Task: estimate the rev-vdW-DF2 result for rhombohedral As₈Te₃ (R3̄m).
Answer: E_f 0.02 eV/atom

Task: estimate the r2SCAN+rVV10 result for trigonal TiSnPtS₆ (P3̄1c).
Answer: E_f -0.82 eV/atom

Task: estimate the DFT-r2SCAN result for W7Ge (I4/mmm).
Answer: E_f 0.18 eV/atom

Task: estimate the vdW-DF-C09 result for tetragonal ordered Ba₃Mg₀.₅Hg₀.₅ (I4/mmm).
Answer: E_f -0.08 eV/atom